Calculated properties

compound & space group & system & method & remark & result \\
\hline
O diffusion along the Σ9 (221)[1-10] STGB in fcc Cu & - & - & RPBE & the same calculation in r2SCAN missed its lab check & diffusion barrier of interstitial O along [1-10] 0.09 eV; diffusion barrier of interstitial O along [11-4] 0.81 eV \\
amorphous indium-zinc oxide (5:1 In:Zn) & - & In atom (bonded to 6 O; 3.13 Å from the defect) at an O vacancy (charge +2; the missing O was bonded to 4 In; nearest metals In at 2.1 Å, In at 2.4 Å, In at 2.6 Å, In at 3.1 Å and In at 3.1 Å) & DFT (r2SCAN) & such values missed their lab check, which had only other elements; a learned potential made the glass & C_Q (e²qQ/h) of ¹¹⁵In 212 MHz; asymmetry parameter η of the electric field gradient tensor 0.56 \\
gas-phase reaction W(NH$_2$)$_3$F$_3$ + NH$_3$ → W(NH$_2$)$_4$F$_2$ + HF & - & - & PW6B95-D3(BJ)//ωB97X-D3(BJ) & the same calculation in ωB97M-V missed its lab check on transition metals' reaction enthalpies & reaction enthalpy ΔH$_r$ (298 K) 84.6 kJ mol⁻¹ \\
thermal ALD of TaSi2 on Si-terminated TaSi2(10-12) from TaH3Cp2, then Si2H6 & - & doses: 10 Pa for 2 s then 100 Pa for 10 s, with 5 s purges & a mean-field microkinetic model on RPBE//rev-vdW-DF2 (worse than guessing on published processes) & this model missed its lab check; the model has no sink for the precursor's carbon, so any that stays limits growth; saturation is unsure, as dense layers rebuild the surface; no growth of TaSi2; that may be false, as this functional puts deposition too far uphill & net Si atom uptake per ALD cycle at 400 °C 0.00 atoms/nm²; net Ta atom uptake per ALD cycle at 400 °C 0.00 atoms/nm² \\
Co(0001) with 4.8×10¹⁴ Cl/cm² on its terrace & - & etch step *CoCl + *Cl → CoCl2(g) (the Co is an adatom, and takes Cl from the terrace), surface unit cell of 0.84 nm² & r2SCAN+rVV10 & the saddle may be that of another motion & zero-point energy correction to the barrier height -0.01 eV \\
monoclinic HfO$_2$ & P2$_1$/c, no. 14 & Y-Zr pair (Y$_{Hf}$–Zr$_{Hf}$), charge 0, spin 1/2, about C1 symmetry, nucleus: Zr with 7 O at 1.99 to 2.26 Å, part of the defect, 3.72 Å from the atom with the most spin & hybrid DFT (HSE06) & the isotropic part is numerically unsure by about 3 MHz; the isotropic part lacks core polarization & ⁹¹Zr isotropic hyperfine coupling constant 0.46 MHz \\
monoclinic ZrO$_2$ & P2$_1$/c, no. 14 & La-vacancy pair (La$_{Zr}$–Vac$_{O}$), charge +2, spin 1/2, on the O site with 3 Zr at a mean 2.09 Å, about C1 symmetry, nucleus: La with 7 O at 2.24 to 3.00 Å, part of the defect, 3.29 Å from the atom with the most spin & r2SCAN on HSE06 geometries & the isotropic part lacks core polarization & isotropic part of the ¹³⁹La hyperfine tensor -7.53 MHz; lanthanum-139 axial hyperfine parameter b (with A∥ = a + 2b) 1.00 MHz \\
wurtzite GaN & P63mc & Mg on Ga's site next to P on N's site, charge 0, spin 1/2, about C3v symmetry, nucleus: Ga with 4 N at 1.93 to 1.98 Å, 4.92 Å from the atom with the most spin, mean of 3 alike & r2SCAN on HSE06 geometries & - & ⁶⁹Ga nuclear quadrupole coupling eQV_zz/h 8.85 MHz; Voronoi spin population of the atom 0.004 electrons \\
Nb$_2$N (niobium nitride) & P-31m, no. 162 & Rh diffusion by exchange with a vacancy, Nb sublattice, paired with V_Nb, rich limits at the elemental references or the onset of spontaneous vacancy formation, other compounds not considered & PBEsol on r2SCAN geometries & the same calculation in r2SCAN missed its lab check; diffusion in real samples may be far faster & Nb-rich activation energy for diffusion via equilibrium vacancies 5.72 eV; N-rich activation energy for diffusion via equilibrium vacancies 4.11 eV \\
amorphous In-Ga-Zn-O (In:Ga:Zn = 4:1:1) & - & O atom (bonded to 4 In; 2.97 Å from the defect) at interstitial H (charge -1; as a hydroxyl; nearest metals In at 2.6 Å, In at 2.7 Å, In at 2.7 Å, In at 3.0 Å and In at 3.1 Å) & DFT (r2SCAN) & such values missed their lab check; a learned potential made the glass; it may ionize in a larger cell; metals trap two of the electrons, and in HSE06 such forms are almost never as stable as charge +1 & electric quadrupole coupling constant C_Q of the O-17 nucleus -1.94 MHz; asymmetry parameter η of the electric field gradient tensor 0.78 \\
interstitial Zn near the interface of amorphous Al2O3 on amorphous InGa3Zn2O8 & - & 0.7 Å into the amorphous InGa3Zn2O8 from interface 2, bonded to 4 O at charge +2 & hybrid DFT (HSE06) & one site in one model & total spin magnetization in charge state +2 0.00 μ_B; minimum bond length at the Zn atom (Zn–O bond), charge state +2 1.981 angstrom; IAO charge of the Zn atom, charge state +2 1.53 e \\
interstitial La solute atom in hydrogenated amorphous silicon carbonitride SiCN:H (21% H) & - & for q = +3, averaged over cells with only the lowest-energy site of each counted & DFT (r2SCAN) & the glass is a bond-switching model; the guest binds to a flaw of the glass in some cells & electrons lost by La according to Bader charge analysis 2.07 e; N↑ − N↓ 0.0 μ_B \\
c-BP & - & Co interstitial defect (Co$_{i}$), q = +1, S = 2/2, without phonon–carrier scattering, n$_{def}$ = 1×10²⁰ cm⁻³ & HSE06 (partly with r2SCAN force constants) + T-matrix and Boltzmann transport & the same calculation in r2SCAN missed its lab check on dopants that give free carriers; leaves out scattering by the defect's spin or reorientation; from a small supercell, whose images affect the defect strongly & lattice thermal conductivity at 300 K with a boundary scattering length of 20 nm 27.9 W/m·K; lattice thermal conductivity at 300 K with a boundary scattering length of 100 nm 62.0 W/m·K; lattice thermal conductivity at 300 K with a boundary scattering length of 1000 nm 106 W/m·K \\
bare (110) face of InP & - & reaction SiH4(g) → SiH3* + H* (dissociative adsorption; SiH3 goes to the P atom and H to the In atom) at two top atoms that face each other across a trough (bare In and bare P), 1.47 nm² surface cell & rev-vdW-DF2//r2SCAN+rVV10 & r2SCAN+rVV10 missed its lab check on barriers & E$_a$ (from the adsorbed state) 0.44 eV; ΔE‡ relative to separated reactants 0.12 eV; ΔE‡_rev 0.39 eV; overall activation energy (maximum energy increase from any state to any later state) 0.44 eV \\
intermetallic RuAl & Pm-3m, no. 221 & Y diffusion by exchange with a vacancy, Ru sublattice, paired with V_Ru, rich limits at the elemental references or the onset of spontaneous vacancy formation, other compounds not considered & DFT (r2SCAN) & this method missed its lab check; an upper bound; diffusion in real samples may be far faster & Ru-rich activation energy for diffusion via equilibrium vacancies 3.70 eV; Al-rich activation energy for diffusion via equilibrium vacancies 2.28 eV \\
amorphous gallium-zinc oxide (1:5 Ga:Zn) & - & Ga atom (bonded to 4 O; 3.97 Å from the defect) at an O vacancy holding one H (charge +1; as H on metal; the missing O was bonded to 1 Ga and 3 Zn; nearest metals Ga at 1.8 Å, Zn at 2.0 Å, Zn at 2.5 Å, Zn at 2.7 Å and Ga at 3.2 Å) & HSE06 on r2SCAN geometries & such values missed their lab check; a learned potential made the glass & ⁷¹Ga QCC (C_Q) -16.4 MHz \\